Crystal, Space group, System, Theory, Remark, Surface energy per unit area [J/m2], observed
K4SeTe, R-3m, "(11-20) surface, 5.6 Å film", DFT-PBE, doubtful: it includes the strain energy of another functional's geometry, 0.20, -
NiRuGe₂(110) slab, P4/mmm, 4.3 Å film, revPBE, doubtful: it includes the strain energy of another functional's geometry, 0.55, -
NiAs-type CrSb, P63/mmc, "(11-20) surface, 6.0 Å film", PET-OMat-S (machine-learned potential), -, 1.09, -
ordered Sn₀.₂Ge₀.₈S₀.₂Te₀.₈(112̄0) slab, R3m, 4.2 Å film, PET-MAD-S 1.6 (machine-learned potential), -, 0.20, -
Al₂Ga(001) slab, Immm, 4.3 Å film, PET-OMAD-S (machine-learned potential), -, 1.04, -
titanium monoxide(112̄0) slab, P6̄m2, 7.0 Å film, DFT (LDA), doubtful: it includes the strain energy of another functional's geometry, 2.83, -
hcp Pb, P63/mmc, "(10-10) surface, 14.9 Å film", rev-vdW-DF2, -, 0.45, Pb (Fm-3m): mean surface energy 0.56 J/m² (generally measured just below the melting point)
CdPb₄Te₅(110) slab, I4/m, 7.1 Å film, DFT (r2SCAN), -, 0.26, -
Pd₂CaSi₂(100) slab, I4/mmm, 8.3 Å film, PET-OMAD-S (machine-learned potential), -, 1.19, -
CoFeB₂(100) slab, Pmn2₁, 7.5 Å film, DFT-PBE, -, 2.99, -
NiPtGeSi(010) slab, P2₁/m, 5.3 Å film, MACE-MPA-0 (machine-learned potential), -, 1.32, -
CoAlO3, R-3, "(0001) surface, 17.1 Å film", PET-OMat-S (machine-learned potential), -, 1.51, -